Calculated properties

With PBEsol on HSE06 geometries, we obtain for the Si_La–N_O pair in hexagonal lanthanum oxide (charge +1, spin 1/2, on the O site with 6 La at a mean 2.73 Å, about Cs symmetry, nucleus: La with 6 O at 2.35 to 2.88 Å and 1 N at 2.75 Å, 2.75 Å from the atom with the most spin, mean of 2 alike) (remark: this charge is never the stable one; the isotropic part lacks core polarization) a ¹³⁹La isotropic hyperfine coupling constant of -13.3 MHz and an axial component T of the ¹³⁹La A-tensor (A∥ = a_iso + 2T) of -1.34 MHz.